DFT results

Task: estimate the DFT-LDA result for ordered In0.375Ga0.625N (P3m1).
Answer: reciprocal of the direction-averaged inverse hole effective mass 0.322 m0